First-principles data

Formula, Space group, Functional, Remark, Energy of mixing from GaAs and GaN in the F-43m structure [meV/atom]
cubic Ga4As3N, "P-43m, no. 215", LAK, doubtful: it includes the strain energy of another functional's geometry, 230.0